DFT results

Task: estimate the DFT (r2SCAN) result for a (11$\bar{2}$0)-oriented surface of ordered HgS$_{0.5}$Se$_{0.5}$ [P3m1, No. 156] (10.6 Å film).
Answer: ionisation energy 5.7 eV

Q: What does DFT (PBEsol) give for a (100)-oriented surface of CdO (cadmium monoxide) [P4$_2$/mnm, No. 136] (6.1 Å film)?
A: The ionisation energy is 5.4 eV.

Q: What does optB88-vdW give for a (11$\bar{2}$0)-oriented surface of PbCdSeTe [P3m1, No. 156] (9.2 Å film)?
A: The ionisation energy is 5.0 eV.

Task: estimate the PBE+D3 result for a sheet of γ-GaSe [R3m] (3 layers).
Answer: ionisation energy 5.3 eV
Experimentally, GaSe (phase not stated) has an ionisation energy of 5.4 eV.

Task: estimate the optB88-vdW result for the (100) surface of In4GaSb5 [I-4m2] (7.0 Å film).
Answer: ionisation energy 4.7 eV

Q: What does r²SCAN+D3(BJ) give for an atomically thin sheet of WCu$_2$P$_2$Cl$_2$ [Fmm2, No. 42] (2 layers) (remark: doubtful)?
A: The ionisation energy is 3.7 eV.

Q: What does DFT (PBE) give for a (11$\bar{2}$0)-oriented surface of AlInPSb [P3m1, No. 156] (4.3 Å film)?
A: The ionisation energy is 5.3 eV.

Q: What does DFT (r2SCAN) give for an atomically thin sheet of ordered GeTe$_{0.5}$Se$_{0.5}$?
A: The ionisation energy is 4.4 eV.

Task: estimate the MS2 result for a (10$\bar{1}$0)-oriented surface of wurtzite aluminium nitride [P6$_3$mc, No. 186] (10.9 Å film).
Answer: ionisation energy 5.7 eV
When AlN (P63mc) is measured, the ionisation energy is 9.5 eV (air-exposed epitaxial film, unchanged after sputter and anneal, synchrotron ARUPS).

Task: estimate the PBE+D3 result for a (010)-oriented surface of BaSeS [Cc, No. 9] (4.9 Å film).
Answer: ionisation energy 5.4 eV

Task: estimate the DFT (PBE) result for a sheet of AlB3N4.
Answer: ionisation energy 5.6 eV

Task: estimate the DFT (PBEsol) result for a (010)-oriented surface of Al$_5$PAs$_3$Sb [Cm, No. 8] (4.1 Å film).
Answer: ionisation energy 5.6 eV

Q: What does r²SCAN+rVV10 give for a thin (11$\bar{2}$0)-oriented layer of ordered Sc$_{0.5}$In$_{0.5}$N (about 7 Å thick, with Y for the outermost Sc)?
A: The ionisation energy is 4.3 eV.

Task: estimate the HSE06@PBE result for a (10$\bar{1}$0)-oriented surface of h-magnesium monoxide (12.1 Å film).
Answer: ionisation energy 6.5 eV
In experiments on MgO (Fm-3m), the ionisation energy is 9.1 eV (UPS).

Task: estimate the DFT (r2SCAN) result for a thin (110)-oriented layer of CdTe (cadmium(II) telluride) (about 12 Å thick).
Answer: ionisation energy 5.6 eV

Q: What does HSE06@PBE give for an atomically thin sheet of Ga$_4$In$_2$Se$_3$Te$_2$S (remark: doubtful)?
A: The ionisation energy is 6.0 eV.

Task: estimate the PBE+D3(BJ) result for an atomically thin sheet of In$_2$O$_2$ClBr [Pmm2, No. 25] (1 layer) (remark: doubtful).
Answer: ionisation energy 7.4 eV

Task: estimate the HSEsol result for a (11$\bar{2}$0)-oriented surface of ordered AlP$_{0.5}$As$_{0.5}$ [P3m1, No. 156] (6.0 Å film).
Answer: ionisation energy 6.1 eV

Q: What does hybrid DFT (HSE06) give for a (001)-oriented surface of rutile-type zirconium(IV) oxide (9.7 Å film)?
A: The ionisation energy is 7.1 eV.

Q: What does DFT (PBE) give for an atomically thin sheet of ZrHf$_2$S$_6$ [P$\bar{3}$1m, No. 162] (4 layers)?
A: The ionisation energy is 6.3 eV.

Q: What does DFT (PBE) give for a thin (100)-oriented layer of CsCNS (about 8 Å thick, with Se for the outermost S)?
A: The ionisation energy is 5.3 eV.

Task: estimate the AM05 result for the (10-11) surface of SnGe2 [P-3m1] (3.5 Å film, hydrogen-capped).
Answer: ionisation energy 4.4 eV

Q: What does PBE0+D3(BJ)-ATM give for a (110) film of CsCl (about 14 Å thick, with Br for the outermost Cl)?
A: The ionisation energy is 6.4 eV.

Q: What does hybrid DFT (HSE06) give for a sheet of ZrSnS4 [P2/m] (1 layer)?
A: The ionisation energy is 7.2 eV.